Computed values

compound, symmetry, system, theory, remark, result
ScSiTe3, No. 162, -, HSE06+D3, -, calculated E_gap 1.24 eV
Sr2TaN3(001), No. 15, 18.7-Å-thick slab, DFT-PBEsol, -, surface formation energy 0.94 J/m²
Y2IrNiAl, Imm2, "neutral Ni vacancy, 30-atom cell", BEEF-vdW, -, "near-Fermi-level density of states (DOS, window half-width ≈ 0.4 eV) 0.767 states/eV per atom"
Ba3Hf2ZrP6, No. 12, -, DFT-r2SCAN, -, bulk modulus 76 GPa
Pt8Au, Immm, -, EAM (force field), -, mean atomic volume 15.3 A^3/atom
Sr7CaNi2S12, No. 155, -, DFT-HSE06, -, theoretical density 3.740 g/cm^3; mean nearest-neighbour distance 2.565 angstrom; cell length a 11.34 angstrom; c lattice constant 13.83 angstrom; Ca–neighbour distance averaged over the 6 closest atoms 2.800 angstrom; Sr–neighbour distance averaged over the 6 closest atoms 3.013 angstrom
La4Ag3Au, No. 6, -, DFT-r2SCAN, -, "near-Fermi-level density of states (DOS, window half-width ≈ 0.4 eV) 0.897 states/eV per atom; mixing energy relative to LaAu and LaAg in the Pnma structure -2.233 meV per atom"
Cd4Zn3S6Se, No. 160, -, DFT-HSE06, -, calculated largest energy gap near the Fermi level 1.723 eV; calculated energy gap between occupied and unoccupied states 1.723 eV
ScZr2Ni2, No. 127, -, MS0, doubtful: it includes the strain energy of another functional's geometry, formation energy -0.36 eV atom⁻¹
Cd3SeTe2, Cc, -, DFT-r2SCAN, -, mean atomic volume 33.0 A^3/atom
lithium orthoniobate(110), No. 31, 8.5-Å-thick slab, r2SCAN+D3(BJ)-ATM, -, CBM depth below vacuum 0.90 eV
VNiGe(010), No. 11, 4.0-Å-thick slab, DFT-HSE06, -, calculated E_gap 0.00 eV
NiGeO3(0001), No. 148, 4.5-Å-thick slab, r2SCAN+rVV10, -, CBM depth below vacuum 3.53 eV
In3GaAl3N7, No. 8, "cadmium-for-indium substitution (Cd_In) (site 1 of 3), site fraction 1/6", DFT-r2SCAN, -, "cell length a 14.54 angstrom; lattice parameter b 3.245 angstrom; c lattice constant 8.062 angstrom; ⟨d_NN⟩ (dopant site, 4-fold coordination) 2.214 angstrom; relative change in volume per atom 0.218 %"
BaMgAu2Zn, -, "(100) film, about 9 Å thick", DFT-PBEsol, -, "near-Fermi-level density of states (DOS, window half-width ≈ 0.2 eV) 0.551 states/eV per atom"
CoCu6Al(11-20), No. 166, 4.0-Å-thick slab, DFT-r2SCAN, -, net magnetization 0.21 Bohr magnetons per atom
Mg3YPd4, No. 123, "neutral palladium vacancy (V_Pd), 32-atom supercell", DFT-r2SCAN, -, "near-Fermi-level density of states (DOS, window half-width ≈ 0.4 eV) 0.385 states/eV per atom"
ScInAl2N4, C2/m, -, TM, -, electron effective mass m* 0.57 mₑ
La4Ni3Pt3Mn2Si8, No. 5, -, N12, -, "near-Fermi-level density of states (DOS, window half-width ≈ 0.4 eV) 0.607 states/eV per atom; DOS spin polarization near E_F -2.34 %; largest single-site spin moment (m_max) 2.634 μ_B"
Cs2RbAlCl6, Fm-3m, "neutral Cl interstitial, 30-atom cell, from the pure elements", MACE-MPA-0+D3(BJ) (machine-learned potential), -, E_f 0.26 eV
KRh2P2, No. 139, -, WC, -, formation energy -0.75 eV atom⁻¹
ZrRuRhGa, No. 216, "hafnium-for-zirconium substitution (Hf_Zr), site fraction 1/8", r2SCAN+D3(BJ), -, "near-Fermi-level density of states (DOS, window half-width ≈ 0.4 eV) 0.140 states/eV per atom"
AlGa3TeSeS2, No. 8, -, rev-vdW-DF2, -, m_h* (harmonic average over directions) 0.454 mₑ; median optical transition energy 4.456 eV; mixing energy relative to Ga4TeSeS2 and Al4TeSeS2 in the Cm structure -26.14 meV per atom
La2Ni3PtSi3Ge, No. 115, -, DFT-PBEsol, -, "near-Fermi-level density of states (DOS, window half-width ≈ 0.4 eV) 0.578 states/eV per atom; mixing energy relative to La2Ni3PtGe4 and La2Ni3PtSi4 in the P-4m2 structure 2.257 meV per atom"
Mg3MnN3, No. 63, "neutral nitrogen vacancy (V_N) (5-fold site), 28-atom supercell", DFT-PBEsol, "doubtful: the moment doesn't fit the electron count, so bands are partly filled on this k-mesh", total spin moment m_s of the cell 0.677 μ_B; largest single-site spin moment (m_max) 2.098 μ_B
La3NiAl5, No. 189, -, DFT-HSE06, -, bulk modulus 68 GPa
Y2ScAu(010), No. 44, 12.7-Å-thick slab, PET-OMAD-S (machine-learned potential), -, surface formation energy 0.86 J/m²
Cd4ZnSeTe4, No. 8, -, Stillinger-Weber (force field), -, mean atomic volume 31.5 A^3/atom
Hf8C4N, No. 166, "silicon-for-carbon substitution (Si_C) (site 1 of 2), site fraction 1/8", HSEsol, -, "near-Fermi-level density of states (DOS, window half-width ≈ 0.4 eV) 0.291 states/eV per atom"
TaNbN2, P-3m1, -, DFT-PBEsol, -, bulk modulus 341 GPa
NaZr2AsTe2, No. 166, "tantalum-for-zirconium substitution (Ta_Zr), site fraction 1/8", DFT-r2SCAN, -, "cell length a 4.021 angstrom; c lattice constant 32.23 angstrom; ⟨d_NN⟩ (dopant site, 6-fold coordination) 2.794 angstrom; relative change in volume per atom -0.826 %"
LuCu2O4, No. 88, -, PBEsol+DMFT, -, largest screened d-shell local moment in the paramagnetic phase 0.326 μ_B; highest instantaneous on-site magnetic moment of the d electrons 0.863 μ_B; quasiparticle mass enhancement 1/Z 2.066